Simulation summary

compound	symmetry	case	method	result	measured
CsCu2PaSe4	P2/m	-	DFT (r2SCAN)	density 5.91 g/cm³; cohesive energy 4.27 eV/atom	-
Cs2PaO3	Cmcm	-	r2SCAN+rVV10	density 6.23 g/cm³; energy above competing phases 151 meV/atom; cohesive energy 5.47 eV/atom	-
hafnium titanium oxide HfTi2O6	C2/m, monoclinic	-	DFT (r2SCAN)	density 5.08 g/cm³; energy above competing phases 55 meV/atom; cohesive energy 7.07 eV/atom	-
zirconium palladium germanide Zr25Pd3Ge12	I4/mcm, tetragonal	-	DFT (r2SCAN)	density 7.29 g/cm³; energy above competing phases 92 meV/atom; cohesive energy 5.75 eV/atom; states at Fermi level 0.75 per eV per atom	-
Bi2AlIrO6	R-3	no spin	DFT (r2SCAN)	density 10.38 g/cm³; cohesive energy 4.79 eV/atom	-
HfGeTe4	Cmc21, orthorhombic	-	r2SCAN+D4	density 7.00 g/cm³; energy above competing phases -13 meV/atom	density = 7.35 g/cm³ (orthorhombic, 113 K, X-ray density)
ordered CaSe0.5S0.5	R3m, rhombohedral	-	r2SCAN+rVV10	density 3.26 g/cm³; energy above competing phases 30 meV/atom; cohesive energy 4.93 eV/atom	-
lead hafnium oxide Pb2HfO6	Pbcn, orthorhombic	-	DFT (r2SCAN)	density 9.63 g/cm³; energy above competing phases 17 meV/atom; cohesive energy 5.12 eV/atom	-
rubidium copper plutonium chloride Rb5CuPu6Cl36	R3, rhombohedral	-	r2SCAN+U	density 3.31 g/cm³; energy above competing phases 81 meV/atom	-
Ta2CN	P63/mmc, hexagonal	-	DFT (r2SCAN)	density 14.51 g/cm³; energy above competing phases 116 meV/atom; cohesive energy 7.99 eV/atom; states at Fermi level 0.25 per eV per atom	-
CsRb5Mg5Br2Cl14	Cmc21, orthorhombic	-	r2SCAN+rVV10	density 3.01 g/cm³; energy above competing phases 8 meV/atom; cohesive energy 3.55 eV/atom	-
gadolinium aluminum oxide GdAlO3	R-3c, rhombohedral	-	DFT (r2SCAN)	density 7.49 g/cm³; energy above competing phases 10 meV/atom; cohesive energy 6.80 eV/atom	GdAlO3 (perovskite, Pnma): density = 7.44 g/cm³
thallium technetium oxide TlTcO4	I41/a, tetragonal	-	r2SCAN+rVV10	density 5.90 g/cm³; energy above competing phases -107 meV/atom; cohesive energy 4.87 eV/atom	-
gold iodide AuI	P3221, trigonal	-	DFT (r2SCAN)	density 7.37 g/cm³; energy above competing phases 64 meV/atom; cohesive energy 2.36 eV/atom	AuI (P42/ncm): cohesive energy = 501 kJ/mol (heats of formation); AuI (tetragonal, P42/ncm): density = 8.25 g/cm³
Cs4Zr15C12S6	P-3, trigonal	-	r2SCAN+rVV10	density 3.85 g/cm³; energy above competing phases 123 meV/atom; cohesive energy 6.69 eV/atom; states at Fermi level 0.16 per eV per atom	-
zirconium nitride Zr4N5	R-3m, rhombohedral	-	DFT (r2SCAN)	density 6.51 g/cm³; energy above competing phases 88 meV/atom; cohesive energy 6.95 eV/atom; states at Fermi level 0.19 per eV per atom	-
NaLi2Tl3Cu2In2S10	C2, monoclinic	-	DFT (r2SCAN)	density 4.70 g/cm³; energy above competing phases 27 meV/atom; cohesive energy 3.32 eV/atom	-
La2MgGeO6	Fm-3m, cubic	-	DFT (r2SCAN)	density 6.76 g/cm³; cohesive energy 6.14 eV/atom	-
Y2O2Te	I4/mmm, tetragonal	-	DFT (r2SCAN)	density 5.84 g/cm³; energy above competing phases -108 meV/atom; cohesive energy 6.49 eV/atom	-
K2Na3In4I9	I4/mmm	-	r2SCAN+rVV10	density 4.14 g/cm³; energy above competing phases 44 meV/atom; cohesive energy 2.66 eV/atom	-
ruthenium aluminum silicide Ru2Al2Si	I4mm, tetragonal	-	DFT (r2SCAN)	density 7.18 g/cm³; energy above competing phases -30 meV/atom; cohesive energy 5.67 eV/atom; states at Fermi level 0.06 per eV per atom	-
magnesium platinum molybdenum oxide MgPtMoO6	P-421m, tetragonal	-	DFT (r2SCAN)	density 6.99 g/cm³; energy above competing phases 60 meV/atom; cohesive energy 5.15 eV/atom	-
hafnium tungsten oxide HfW6O12	R-3, rhombohedral	-	DFT (r2SCAN)	density 10.37 g/cm³; cohesive energy 6.77 eV/atom; states at Fermi level 0.048 per eV per atom	-
Ti-Mo compound Ti3Mo2	R-3m, rhombohedral	-	DFT (r2SCAN)	density 6.94 g/cm³; energy above competing phases 49 meV/atom; cohesive energy 5.11 eV/atom; states at Fermi level 1.17 per eV per atom	-